CuCoGeSi (010) (Pmn21) (16.9 Å film) was studied in DFT (PBE), where its average nearest-neighbour interatomic distance equals 2.338 angstrom, its vertical distance between the film's topmost and bottommost nuclei equals 16.18 angstrom and its shortest interatomic distance equals 2.254 angstrom.

Within DFT (r2SCAN), BiSnSr2P2 (110) (P4mm) (9.4 Å film) is found to have a work function φ of 3.65 eV.

Within PBE+D3(BJ), ordered Ge0.5Si0.5O2 (010) (Cmmm) (6.1 Å film) is found to have a computed min. direct gap of 2.409 eV.

LiNbO3-type ZnGeO3 (11-20) (R3c) (10.1 Å film) was studied in DFT (PBEsol), where its surface energy per unit area equals 1.21 J m⁻².

ordered Sc2Se1.5Te1.5 (P2/m) was studied in MACE-MPA-0+D3(BJ) (machine-learned potential), where its V/N equals 25.9 Å³ per atom.

Within DFT (PBEsol), Sn substituting for Sb in Al3As2Sb (I-4m2) (1 in 5) (remark: doubtful: it includes the strain energy of another functional's geometry) is found to have an energy of substitution of 1.26 eV.

ordered W0.5Mo0.5Se2 (Pmma) was studied in DFT (LDA) (remark: doubtful), where its effective mass of electrons equals 0.67 m0.

In experiments on InAs (F-43m), the surface energy is 0.43 J/m² (single crystal, (110) face, indentation). Within DFT (PBE), wurtzite InAs (10-10) (P63mc) (15.1 Å film) is found to have a surface energy per unit area of 0.39 J m⁻².